## monoclinic Sn$_{2}$Au$_{9}$Ba$_{3}$ [#12], neutral Ba monovacancy (VBa) (18-fold site), 28-atom cell, from the pure elements
MACE-MPA-0 (machine-learned potential) results
formation energy: 3.1 eV

## Pt$_{2}$STe$_{3}$, neutral Pt monovacancy (VPt) (next to 1 S and 5 Te) in a sheet, 36-atom cell, from the pure elements
GGA-PBEsol results
remark: doubtful: the cell, or its vacuum, may be too small for this result
formation energy: 2.5 eV